{"compound": "U2BiSbTe2", "space_group": "P-4m2", "system": "1 + 1 superlattice", "method": "WC", "D(E) averaged from about 0.4 eV below to about 0.4 eV above EF [states/eV per atom]": 2.137, "spin polarisation near the Fermi level [%]": 86.57, "largest single-site spin moment (m_max) [μ_B]": 2.372}
{"compound": "PbSnSe2", "system": "free-standing 2D crystal, two layers, parallel, Pb over Sn", "method": "HISS", "theoretical E_gap [eV]": 0.00}
{"compound": "tetragonal ZrTaV2GeSi", "space_group": "#99", "system": "1 + 1 superlattice", "method": "mBEEF", "remark": "doubtful: it includes the strain energy of another functional's geometry", "ΔEf [eV atom⁻¹]": -0.59}
{"compound": "monoclinic LaAlSe2", "space_group": "#6", "method": "PET-OMAD-S (machine-learned potential)", "volume per atom [Å^3/atom]": 24.1}
{"compound": "Cr3Au", "space_group": "Pm-3n", "method": "PBEsol+DMFT", "max. long-lived d moment (PM state) [μ_B]": 0.542, "largest instantaneous d-electron local moment [μ_B]": 2.171, "quasi-particle mass in units of the bare band mass": 1.552}
{"compound": "tetragonal EuLiTeF", "space_group": "#129", "method": "DFT-PBEsol", "remark": "doubtful", "electron effective mass [m₀]": 0.35}
{"compound": "orthorhombic SrAuZn", "space_group": "#62", "method": "DFT-HSE06", "theoretical E_gap [eV]": 0.00}
{"compound": "tetragonal Fe3CoIn4", "space_group": "#123", "method": "SevenNet-l3i5 (machine-learned potential)", "modulus of rigidity (Hill average) [GPa]": 27.72, "E_Hill [GPa]": 78.15, "elastic modulus C11 [GPa]": 156.4, "elastic modulus C12 [GPa]": 143.7, "elastic modulus C13 [GPa]": 139.2, "elastic modulus C33 [GPa]": 147.4}